First-principles data

compound & space group & method & Bader partial charge averaged over Zn sites [e] & Bader partial charge averaged over Ga sites [e] & Bader partial charge averaged over Al sites [e] \\
\hline
monoclinic Al1 Ga4 Zn1 & #15 & r2SCAN & -0.08 & -0.19 & 0.84 \\